Computed values

[r2SCAN+rVV10] Bi2InO6 in P321, No. 150: theoretical density = 8.53 g/cm^3, ΔE vs. competing phases = 66 meV atom⁻¹, cohesive energy Ec = 4.01 eV per atom, total density of states (TDOS) at EF = 0.20 per eV per atom